Simulation summary

bare TiN(100) slab, reaction [C2H5O]* + Ru(PhEt)(Et-chd) → [C2H5O]Ru(PhEt)* + Et-chd (Ru(PhEt)(Et-chd) = (1-ethyl-1,4-cyclohexadiene)(ethylbenzene)ruthenium) at a full inhibitor layer of ethanol (bound by EtOH → C2H5O* + ½ H2; 6.7 per nm²), 10 Pa gas pressure, 1.78 nm² cell; transition-state theory on rev-vdW-DF2//r2SCAN+rVV10 (remark: not checked against measurements; from a constrained structure, not a true saddle; with estimated vibrations); log10 γ (γ = reaction probability per collision) at 250 °C -59.9